First-principles data

| Compound | System | Functional | Remark | Morse-estimated fundamental ν01 [cm-1] |
|---|---|---|---|---|
| AlN(10-10) with NH2 and H coadsorbed one per site on all first-layer Al and N atoms respectively | band of the symmetric N-H stretch of hydrogen-bonded NH2 bonded to Al (one mode per cell) at the reacting site before the step N-H* + N-Hf(NH2)3* → (N)2Hf(NH2)2* + NH3 (earlier: HfCl4 binds at N-H and loses Cl as HCl, then NH3 replaces the grafted group's Cl with NH2, releasing HCl (three times)), 0.9 nm² supercell | r2SCAN+rVV10 | rough for a hydrogen-bonded group | 3248 |
| hydroxylated α-cristobalite SiO2(101) (single silanols, 4.9 OH/nm²) | band of the O-H stretch of weakly hydrogen-bonded OH bonded to Si (the lower in wavenumber of 2 such; one mode per cell) at the reacting site before the step O-HfI3* + H2O → O-HfI2(OH)* + HI (earlier: HfI4 binds at O-H and loses I as HI), 1.6 nm² supercell | r2SCAN+rVV10 | such values missed their lab check in r2SCAN+rVV10; rough for a hydrogen-bonded group | 3510 |
| hydroxylated α-Al2O3(0001), with 15.3 bridging OH per nm² | band of the O-H stretch of hydrogen-bonded OH bonded to two Al (one mode per cell) at the reacting site after the step O-H* + HfCl4 → O-HfCl3* + HCl, 1.4 nm² cell | r2SCAN+rVV10 | such values missed their lab check in r2SCAN+rVV10; the product may have lower forms; rough for a hydrogen-bonded group | 3498 |
| β-Si3N4(0001) with 6.0 NH2 and 6.0 NH per nm² | band of the N-H stretch of hydrogen-bonded NH2 bonded to Si (the higher in wavenumber of 2 such; one mode per cell) at the reacting site before the step N-H* + N-Hf(NH2)3* → (N)2Hf(NH2)2* + NH3 (earlier: HfCl4 binds at N-H and loses Cl as HCl, then NH3 replaces the grafted group's Cl with NH2, releasing HCl (three times)), 1.5 nm² cell | r2SCAN+rVV10 | such values missed their lab check in r2SCAN+rVV10; rough for a hydrogen-bonded group | 3154 |
| OH-terminated Si(111) (one OH per surface Si atom) | band of the O-H stretch of hydrogen-bonded OH bonded to Si (2 modes per cell) at the reacting site after the step O-H* + MoO2Cl2 → O-MoO2Cl* + HCl, 1.2 nm² supercell | r2SCAN+rVV10 | an idealized termination; the product may have lower forms; rough for a hydrogen-bonded group | 3362 |
| a-InGaZnO4 with 6.9 surface OH sites per nm² | band of the O-H stretch of hydrogen-bonded OH bonded to Ga and In (the higher in wavenumber of 2 such; one mode per cell) at the reacting site after the step O-H* + MoO2Cl2 → O-MoO2Cl* + HCl, 1.2 nm² supercell | r2SCAN+rVV10 | such values missed their lab check in r2SCAN+rVV10; one small patch, and a learned potential made the glass; the product may have lower forms; rough for a hydrogen-bonded group | 3159 |
| hydroxylated monoclinic HfO2(-111), with 2.3 terminal OH and 2.3 bridging OH per nm² | band of the O-H stretch of hydrogen-bonded OH bonded to two Hf (the highest in wavenumber of 3 such; one mode per cell) at the reacting site after the step O-H* + TaCl5 → O-TaCl4* + HCl, 1.3 nm² cell | r2SCAN+rVV10 | such values missed their lab check in r2SCAN+rVV10; the product may have lower forms; rough for a hydrogen-bonded group | 3130 |